Computed values

According to r2SCAN+D3(BJ), Ga2Al4P5As (space group P3m1) (-3% biaxial strain in the (0001) plane) has a calculated Eg of 1.24 eV. According to DFT (PBEsol), HfCrNi6 (space group Pmm2) has a mass density of 10.46 g cm⁻³, an average nearest-neighbor distance of 2.428 Å, a lattice constant a of 4.086 Å, a unit-cell edge length b of 5.100 Å, a length of lattice vector c of 4.438 Å and an average distance from the Hf site to its 12 nearest neighbors of 2.590 Å. According to DFT-LDA, monoclinic Cs2CaZn2S4 (space group C2/m, #12) has a mean atomic volume of 24.1 A^3/atom. At the DFT (r2SCAN) level, Sr2Ni4CuSb3 (space group P-4m2) shows a DOS near EF (about ±0.2 eV) of 0.546 states/eV per atom. According to DFT (PBEsol), hexagonal ZnGa2GeO6 (space group P-6m2, #187) has a DOS near EF (about ±0.2 eV) of 0.074 states/eV per atom. According to DFT (PBEsol), InB4N5 (space group Imm2) has a mean atomic volume of 7.3 A^3/atom. At the DFT (r2SCAN) level, orthorhombic ordered In0.5Ga0.5Te (space group I222, #23) (at 0.5 GPa) shows a calculated Eg of 0.17 eV. According to vdW-DF3-opt2, tetragonal Rb2CaMgSb2 (space group P-4m2, #115) (on the lattice of Rb2CaMgBi2) has a calculated Eg of 1.03 eV. According to MACE-MPA-0+D3(BJ) (machine-learned potential), trigonal ordered Cd0.5Zn0.5Se0.875Te0.125 (space group P3m1, #156) has a lowest zone-center optical phonon frequency (negative if imaginary) of 14.30 cm^-1. At the DFT (r2SCAN) level, monoclinic Co3Au3Sn2 (space group Pm, #6) (+2% uniaxial strain along [010], other dimensions held) shows a net magnetic moment μ of 0.00 μ_B/atom. At the WC level, tetragonal MnGa2 (space group P4/mmm, #123) shows a net magnetic moment μ of 0.48 μ_B/atom. At the hybrid DFT (HSE06) level, tetragonal Cr4BC (space group P4/mbm, #127) shows a calculated Eg of 0.00 eV. According to DFT (PBEsol), MoMnFeZn (space group F-43m) (on the lattice of MoMnFeAl) has a Debye temperature derived from elastic moduli of 463.3 K. According to HISS, PuRhAl (space group P-62m) (remark: not the ground state) has a calculated Eg of 0.00 eV. According to SCAN+rVV10, rhombohedral Pt6In8Si (space group R-3, #148) has a DOS near EF (about ±0.4 eV) of 0.227 states/eV per atom. At the DD-RSH-CAM level, triclinic C10H9N3 (space group P-1, #2) (at 0.5 GPa) shows a calculated smallest direct gap of 5.192 eV. At the DFT (r2SCAN) level, monoclinic NbW2Mo8 (space group C2/m, #12) (-2.4% biaxial strain in the (010) plane) shows a maximum distance from Nb to its first-shell neighbors of 2.738 Å and a strain perpendicular to the (010) plane of 1.680 %. At the EAM (force field) level, orthorhombic Fe3Co3PdNi5 (space group Pmm2, #25) shows a K0 of 156 GPa. At the DFT (PBEsol) level, cubic antiperovskite Ca3GeO (at 4 GPa) shows a R(589 nm) of 37.11 %, a refractive index n (λ = 589 nm) of 3.288, an Im(ñ) at 589 nm of 1.589 and a refractive index n (λ = 193 nm) of 1.096. At the MACE-MPA-0 (machine-learned potential) level, tetragonal Ti4AgAl5 (space group P4/mmm, #123) shows a VRH shear modulus G of 57.77 GPa, a polycrystalline Young's modulus (Hill) of 149.2 GPa, an elastic stiffness coefficient c11 of 220.5 GPa, an elastic stiffness coefficient c12 of 46.10 GPa, an elastic stiffness coefficient c13 of 92.17 GPa and an elastic stiffness coefficient c33 of 170.4 GPa. At the MACE-MPA-0 (machine-learned potential) level, monoclinic BeSn2ZnTe4 (space group C2/m, #12) (-1% biaxial strain in the (001) plane) shows a strain energy per atom of 1.196 meV atom⁻¹ and a half-trace of the in-plane stress tensor (compression negative) of -0.688 GPa. According to hybrid DFT (HSE06), USb2 (space group Pnma) has a DOS near EF (about ±0.4 eV) of 0.327 states/eV per atom, a spin polarization P close to the Fermi level of 53.66 % and a maximum local spin moment of 2.032 μB. In the lab, USb2 (ZrSiS type, P4/nmm) shows an ordered moment of 1.9 μB (for U). At the mTASK level, In2AlBP4 (space group Amm2) shows a calculated smallest direct gap of 1.129 eV. At the CHGNet 0.3.0 (machine-learned potential) level, trigonal LaNiO6Br (space group P312, #149) (remark: not the ground state; without LO-TO splitting) shows a highest-frequency Γ mode without LO–TO splitting of 654 cm^-1.